Within SevenNet-l3i5 (machine-learned potential), Pu2SOF2 (space group P-4m2) (P-4m2 order with 100% unlike pairs) is found to have an E_rel (reference: P-4m2 ordering, 33% unlike pairs) of -80.08 meV atom⁻¹.